Simulation summary

Within DFT (PBEsol), C3 Ta1 V5 [R3, No. 146] is found to have a Voigt–Reuss–Hill shear modulus of 117.8 GPa, an E_VRH of 303.2 GPa, a second-order elastic constant C11 of 465.0 GPa, a second-order elastic constant C12 of 140.2 GPa, a second-order elastic constant C13 of 116.0 GPa and a second-order elastic constant C33 of 465.1 GPa.
Within MACE-MPA-0 (machine-learned potential), B2 Fe1 Mn1 [Amm2, No. 38] is found to have a Voigt–Reuss–Hill shear modulus of 189.8 GPa, an E_VRH of 437.4 GPa, a Hill-averaged Poisson ratio of 0.153, a v_L (polycrystal) of 8.098 km/s, a transverse acoustic velocity v_T in polycrystalline form of 5.184 km/s and an elastic Debye temperature θ_D of 855.6 K.
scandium oxysulphide (Sc2O2S) [P-3m1, No. 164] was studied in MACE-MPA-0 (machine-learned potential), where its Voigt–Reuss–Hill shear modulus equals 74.18 GPa, its E_VRH equals 186.8 GPa, its second-order elastic constant C11 equals 227.3 GPa, its second-order elastic constant C12 equals 89.70 GPa, its second-order elastic constant C13 equals 76.54 GPa and its second-order elastic constant C33 equals 224.8 GPa.
Within PET-MAD-S 1.6 (machine-learned potential), Pt3Li2 [P-3m1] is found to have a Voigt–Reuss–Hill shear modulus of 56.58 GPa, an E_VRH of 147.8 GPa, a second-order elastic constant C11 of 310.5 GPa, a second-order elastic constant C12 of 101.9 GPa, a second-order elastic constant C13 of 47.36 GPa and a second-order elastic constant C33 of 184.3 GPa.
chalcopyrite CuBSe2 [I-42d] was studied in PET-OMAD-S (machine-learned potential), where its Voigt–Reuss–Hill shear modulus equals 49.50 GPa, its E_VRH equals 126.7 GPa, its second-order elastic constant C11 equals 146.3 GPa, its second-order elastic constant C12 equals 74.32 GPa, its second-order elastic constant C13 equals 73.28 GPa and its second-order elastic constant C33 equals 130.8 GPa.
Within MACE-MPA-0 (machine-learned potential), Hg7Se6Te [R3m] is found to have a Voigt–Reuss–Hill shear modulus of 13.69 GPa, an E_VRH of 36.81 GPa, a second-order elastic constant C11 of 63.40 GPa, a second-order elastic constant C12 of 30.27 GPa, a second-order elastic constant C13 of 25.22 GPa and a second-order elastic constant C33 of 66.20 GPa.
Within PET-OMAD-S (machine-learned potential), Hf1 Pd6 Sn1 [Fm-3m, No. 225] is found to have a Voigt–Reuss–Hill shear modulus of 78.83 GPa, an E_VRH of 204.3 GPa, a highest zone-center phonon frequency of the computed cell of 207.6 1/cm, an excess enthalpy over a mechanical mixture of Pm-3m Pd3Sn and Pm-3m Pd3Hf of 25.03 meV atom⁻¹, a Hill-averaged Poisson ratio of 0.296 and a v_L (polycrystal) of 4.655 km/s.
Cd1 Hg1 K2 Sb2 [P-6m2, No. 187] was studied in DFT (PBEsol), where its Voigt–Reuss–Hill shear modulus equals 14.86 GPa, its E_VRH equals 36.87 GPa, its second-order elastic constant C11 equals 76.19 GPa, its second-order elastic constant C12 equals 32.52 GPa, its second-order elastic constant C13 equals 7.72 GPa and its second-order elastic constant C33 equals 20.18 GPa.